Simulation summary

r2SCAN with HSE06 band edges run on monoclinic niobium(IV) oxide (space group #14), F_{O}, 4e site, x = 0.4, y = 0.2, z = 0.61, in the growth limit that most favours the defect (remark: further charges may be stable) finished: ΔE_f(q = +1) with the Fermi energy at the VBM = -0.59 eV, ΔE_f(q = 0) with the Fermi energy at the VBM = 0.58 eV
r2SCAN with HSE06 band edges run on orthorhombic La2TiO5, Mn_{Ti}, growth conditions giving the lowest defect formation energy (remark: further charges may be stable) finished: ΔE_f(q = +1) with the Fermi energy at the VBM = -1.06 eV, ΔE_f(q = 0) with the Fermi energy at the VBM = 0.59 eV
r2SCAN with HSE06 band edges run on monoclinic dibarium germanate (space group #14), Al_{Ge}, growth conditions giving the lowest defect formation energy (remark: further charges may be stable) finished: ΔE_f(q = 0) with the Fermi energy at the VBM = 1.09 eV, ΔE_f(q = -1) with the Fermi energy at the VBM = 2.49 eV
r2SCAN with HSE06 band edges run on orthorhombic lithium metatantalate (space group #62), O_{i}, growth conditions giving the lowest defect formation energy (remark: further charges may be stable) finished: ΔE_f(q = +2) with the Fermi energy at the VBM = 0.88 eV, ΔE_f(q = +1) with the Fermi energy at the VBM = 1.99 eV, ΔE_f(q = 0) with the Fermi energy at the VBM = 3.05 eV, ΔE_f(q = -1) with the Fermi energy at the VBM = 5.45 eV, ΔE_f(q = -2) with the Fermi energy at the VBM = 7.54 eV
r2SCAN with HSE06 band edges run on hafnium zirconate (space group #4), O_{i}, growth conditions giving the lowest defect formation energy finished: ΔE_f(q = +2) with the Fermi energy at the VBM = 0.98 eV, ΔE_f(q = -1) with the Fermi energy at the VBM = 5.22 eV
r2SCAN with HSE06 band edges run on alpha-germanium(IV) nitride, Si_{N}, 6c site at fractional coordinates (0.0, 0.68, 0.04), chemical potentials from the compound's predicted decomposition products finished: ΔE_f(q = +2) with the Fermi energy at the VBM = 4.45 eV
r2SCAN with HSE06 band edges run on y-YDS, Y-site vanadium, growth conditions giving the lowest defect formation energy (remark: further charges may be stable) finished: ΔE_f(q = +2) with the Fermi energy at the VBM = -2.67 eV, ΔE_f(q = +1) with the Fermi energy at the VBM = -1.24 eV, ΔE_f(q = 0) with the Fermi energy at the VBM = 1.26 eV, ΔE_f(q = -1) with the Fermi energy at the VBM = 5.57 eV
r2SCAN with HSE06 band edges run on wurtzite-stannite copper cadmium germanium sulfide, Cd_{Cu}, growth conditions giving the lowest defect formation energy (remark: further charges may be stable) finished: ΔE_f(q = -1) with the Fermi energy at the VBM = 3.14 eV
r2SCAN with HSE06 band edges run on triclinic La4Zr3O12 (space group #1), Ni_{Zr}, 1a site (0.84, 0.7, 0.46), most favorable growth conditions for the defect finished: ΔE_f(q = +4) with the Fermi energy at the VBM = -1.98 eV, ΔE_f(q = +3) with the Fermi energy at the VBM = -1.40 eV, ΔE_f(q = +2) with the Fermi energy at the VBM = -0.21 eV, ΔE_f(q = +1) with the Fermi energy at the VBM = 0.91 eV
r2SCAN with HSE06 band edges run on Ba3MgNb2O9 (space group P-3m1), Tb on Ba's site, site 1a at 0 0 0, in the growth that favours it most (remark: further charges may be stable) finished: ΔE_f(q = 0) with the Fermi energy at the VBM = 1.55 eV
r2SCAN with HSE06 band edges run on monoclinic CdSO4·H2O (space group #14), Cd_{i}, growth conditions giving the lowest defect formation energy finished: ΔE_f(q = +1) with the Fermi energy at the VBM = 0.46 eV
r2SCAN with HSE06 band edges run on monoclinic RbBe2P3O10 (space group #15), Ba_{Rb}, growth conditions giving the lowest defect formation energy finished: ΔE_f(q = +1) with the Fermi energy at the VBM = -3.42 eV, ΔE_f(q = 0) with the Fermi energy at the VBM = 3.03 eV, ΔE_f(q = -1) with the Fermi energy at the VBM = 7.62 eV
r2SCAN with HSE06 band edges run on HP2-silicon(IV) sulfide, Mn_{Si}, 4e site, x = 0.2, y = 0.13, z = 0.66, in the growth limit that most favours the defect (remark: further charges may be stable) finished: ΔE_f(q = +1) with the Fermi energy at the VBM = 0.75 eV, ΔE_f(q = 0) with the Fermi energy at the VBM = 1.37 eV
r2SCAN with HSE06 band edges run on orthorhombic Cd2BeO3 (space group #36), Pr_{Cd}, growth conditions giving the lowest defect formation energy (remark: further charges may be stable) finished: ΔE_f(q = 0) with the Fermi energy at the VBM = 0.38 eV
r2SCAN with HSE06 band edges run on chalcopyrite copper aluminum sulfide (space group #122), Gd_{Cu}, growth conditions giving the lowest defect formation energy finished: ΔE_f(q = +2) with the Fermi energy at the VBM = 0.23 eV
r2SCAN with HSE06 band edges run on monoclinic RbIn5S8 (space group #12), Mn_{In}, most favourable growth environment for this defect, position 4i, (x, y, z) = (0.15, 0, 0.42) finished: ΔE_f(q = +5) with the Fermi energy at the VBM = -1.23 eV, ΔE_f(q = +2) with the Fermi energy at the VBM = -0.09 eV, ΔE_f(q = +1) with the Fermi energy at the VBM = -0.32 eV, ΔE_f(q = 0) with the Fermi energy at the VBM = 0.57 eV
r2SCAN with HSE06 band edges run on orthorhombic magnesium orthogermanate (space group #62), Mg_{Ge}, growth conditions giving the lowest defect formation energy (remark: further charges may be stable) finished: ΔE_f(q = -1) with the Fermi energy at the VBM = 6.29 eV, ΔE_f(q = -2) with the Fermi energy at the VBM = 9.49 eV
r2SCAN+rVV10 with HSE06 band edges run on MgCd4Se5 (space group I-4), interstitial Cd, in the growth that favours it most (remark: further charges may be stable) finished: ΔE_f(q = +2) with the Fermi energy at the VBM = -1.50 eV, ΔE_f(q = +1) with the Fermi energy at the VBM = 0.35 eV, ΔE_f(q = 0) with the Fermi energy at the VBM = 2.27 eV
r2SCAN with HSE06 band edges run on cubic boron nitride (space group #216), P_{N}, growth conditions giving the lowest defect formation energy finished: ΔE_f(q = 0) with the Fermi energy at the VBM = 5.50 eV
r2SCAN with HSE06 band edges run on anatase titania (space group #141), Al_{Ti}, growth conditions giving the lowest defect formation energy finished: ΔE_f(q = +3) with the Fermi energy at the VBM = -0.47 eV, ΔE_f(q = +2) with the Fermi energy at the VBM = -0.20 eV
r2SCAN with HSE06 band edges run on trigonal BaNbSbO6 (space group #163), W_{Nb}, growth conditions giving the lowest defect formation energy finished: ΔE_f(q = +1) with the Fermi energy at the VBM = -2.59 eV, ΔE_f(q = 0) with the Fermi energy at the VBM = 0.81 eV, ΔE_f(q = -1) with the Fermi energy at the VBM = 4.71 eV
r2SCAN with HSE06 band edges run on hexagonal SrHfSi3O9 (space group #188), Nb_{Hf}, growth conditions giving the lowest defect formation energy finished: ΔE_f(q = +1) with the Fermi energy at the VBM = -3.66 eV, ΔE_f(q = 0) with the Fermi energy at the VBM = 0.58 eV, ΔE_f(q = -1) with the Fermi energy at the VBM = 6.03 eV, ΔE_f(q = -2) with the Fermi energy at the VBM = 13.32 eV
r2SCAN with HSE06 band edges run on monoclinic TiGeO4 (space group #14), Al_{Ge}, growth conditions giving the lowest defect formation energy finished: ΔE_f(q = 0) with the Fermi energy at the VBM = 1.55 eV, ΔE_f(q = -1) with the Fermi energy at the VBM = 1.87 eV
r2SCAN with HSE06 band edges run on monoclinic CuNbO3 (space group #12), F_{O}, most favourable growth environment for this defect, position 4i, (x, y, z) = (0.32, 0, 0.98) (remark: further charges may be stable) finished: ΔE_f(q = +1) with the Fermi energy at the VBM = -0.25 eV
r2SCAN with HSE06 band edges run on Ba2NH (space group R-3m), Fe on Ba's site, in the growth that favours it most finished: ΔE_f(q = +4) with the Fermi energy at the VBM = -3.10 eV, ΔE_f(q = +3) with the Fermi energy at the VBM = -2.17 eV, ΔE_f(q = +2) with the Fermi energy at the VBM = -0.31 eV, ΔE_f(q = +1) with the Fermi energy at the VBM = 0.20 eV
r2SCAN with HSE06 band edges run on cubic SrTiO3 (space group Pm-3m), Cl on O's site, in the growth that favours it most (remark: further charges may be stable; The perfect crystal gains by a distortion that a defect or a carrier set off in another calculation, so it is probably unstable at 0 K, and these numbers are for the undistorted form) finished: ΔE_f(q = +1) with the Fermi energy at the VBM = -0.81 eV
r2SCAN+rVV10 with HSE06 band edges run on monoclinic PdGeO4 (space group #12), O_{i}, μ_i fixed by the host's decomposition phases finished: ΔE_f(q = +2) with the Fermi energy at the VBM = 0.33 eV, ΔE_f(q = +1) with the Fermi energy at the VBM = 0.80 eV
r2SCAN with HSE06 band edges run on sphene (calcium titanosilicate) (space group #15), Fe_{Ti}, growth conditions giving the lowest defect formation energy (remark: further charges may be stable) finished: ΔE_f(q = +1) with the Fermi energy at the VBM = -0.91 eV, ΔE_f(q = 0) with the Fermi energy at the VBM = 0.64 eV
r2SCAN with HSE06 band edges run on Sr2MgMoO6 (space group I4/m), Sr on Mg's site, in the growth that favours it most finished: ΔE_f(q = +1) with the Fermi energy at the VBM = 1.13 eV, ΔE_f(q = 0) with the Fermi energy at the VBM = 2.12 eV
r2SCAN with HSE06 band edges run on bixbyite In2O3 (space group Ia-3), Fe on In's site, site 8a at 0 0 0, in the growth that favours it most finished: ΔE_f(q = +1) with the Fermi energy at the VBM = -0.78 eV
r2SCAN with HSE06 band edges run on monoclinic trihafnium tetranitride (space group #12), O_{N}, most favourable growth environment for this defect, position 4i, (x, y, z) = (0.15, 0, 0.34) (remark: further charges may be stable) finished: ΔE_f(q = +1) with the Fermi energy at the VBM = -1.73 eV, ΔE_f(q = 0) with the Fermi energy at the VBM = 0.15 eV
r2SCAN with HSE06 band edges run on alpha-Al2O3 (space group R-3c), P on Al's site, in the growth that favours it most (remark: further charges may be stable) finished: ΔE_f(q = +1) with the Fermi energy at the VBM = 0.48 eV